Hf4AlC2As (P-6m2, No. 187) by PBEsol -> V/N 15.9 Å3/atom